SrSiH6 (space group R-3m), temperature: 600, doping: 21
functional: scattering in proportion to the density of states in r2SCAN with spin-orbit coupling
thermopower at 600 K for hole doping of 10²¹ cm⁻³ in the DOS scattering model: 204 μV K⁻¹

gamma-copper(I) chloride, temperature: 600, doping: 21
functional: scattering in proportion to the density of states in r2SCAN with spin-orbit coupling
thermopower at 600 K for hole doping of 10²¹ cm⁻³ in the DOS scattering model: 121 μV K⁻¹